Simulation summary

Task: estimate the rev-vdW-DF2 result for tetragonal CdIn2F4 (I4/mmm, No. 139).
Answer: calculated isolated monolayer bandgap 1.87 eV